Computed values

Formula; Space group; Theory; Remark; Energy of mixing from Ta4Nb2N3 and Ta4Nb2C3 in the Cm structure [meV/atom]
Ta4Nb2C2N; P1; GGA-PBE; doubtful: it includes the strain energy of another functional's geometry; -14.29